{"compound": "monoclinic C2H4O2SeS", "space_group": "Pc", "method": "r²SCAN+D4", "crystal lattice energy [kJ/mol]": 94.2}